First-principles data

HfZrCoNi (space group Amm2), (110) surface, 6.3 Å film by DFT-r2SCAN → electron work function 4.0 eV